MnPd3O8 [P2/m], temperature: 1200; PET-OMat corrected by r²SCAN, by heating in classical dynamics; onset temperature of the first change in average crystal symmetry in MD heating runs using a DFT-corrected machine-learning potential 938 K